With r2SCAN, we obtain for SrBiAsS6 in P312 (remark: doubtful: the cell and its end members may not have kept one structure) an energy of mixing from SrBi2S6 and SrAs2S6 in the P-31m structure of 16.43 meV/atom.